DFT results

NaBeP (space group P6_3/mmc) was studied in derived from diffusion Monte Carlo on cohesion (with LDA's fixed nodes, against r2SCAN), where its downward DMC correction to the cohesive energy equals 0.16 eV/atom.